α-cristobalite SiO2(101) with 4.9 single silanols per nm², reaction O-H* + SiH3(NSi2H6) → O-SiH2(NSi2H6)* + H2 (first ligand exchange), 1.63 nm² cell by transition-state theory on HSE06-D3(BJ)//r2SCAN+rVV10 with a CCSD(T) cluster correction (remark: r2SCAN+rVV10 missed its lab check on barriers) -> log10 of the rate constant of crossing the barrier in s⁻¹ (from the adsorbed state, 300 °C) -2.4, log10 of the rate constant of crossing the barrier in s⁻¹ (from the adsorbed state, 400 °C) -0.4
2×1 reconstruction of the clean Ge(001) surface, reaction Ga (second layer) + Ge (top layer) → Ga (top layer) + Ge (second layer) (direct exchange between the top two layers; the two bonded atoms swap places directly, with no adatom or vacancy to help), surface cell area 2.56 nm² by transition-state theory on rev-vdW-DF2//r2SCAN+rVV10 (remark: not checked against measurements) -> log10 of the rate constant of crossing the barrier in s⁻¹ (300 °C) 6.7, log10 of the rate constant of crossing the barrier in s⁻¹ (400 °C) 7.7, log10 of the rate constant of crossing the barrier in s⁻¹ (500 °C) 8.5
otherwise bare GaAs(110), reaction CH3* + H* → CH4(g) (recombinative desorption) at two top atoms that surface each other across a trough (Ga-CH3 and As-H), surface cell area 1.35 nm² by transition-state theory on RPBE//r2SCAN+rVV10 (remark: r2SCAN+rVV10 missed its lab check on barriers) -> log10 of the rate constant of crossing the barrier in s⁻¹ (400 °C) 4.0, log10 of the rate constant of crossing the barrier in s⁻¹ (550 °C) 5.6, log10 of the rate constant of crossing the barrier in s⁻¹ (700 °C) 6.7
clean (110) surface of GaSb, reaction N (adatom) + Sb (top layer) → N (top layer) + Sb (adatom) (an adatom's exchange into the top layer), surface cell area 1.58 nm² by transition-state theory on RPBE//r2SCAN+rVV10 (remark: not checked against measurements; other bonds change too) -> log10 of the rate constant of crossing the barrier in s⁻¹ (400 °C) 8.5, log10 of the rate constant of crossing the barrier in s⁻¹ (550 °C) 9.2, log10 of the rate constant of crossing the barrier in s⁻¹ (700 °C) 9.7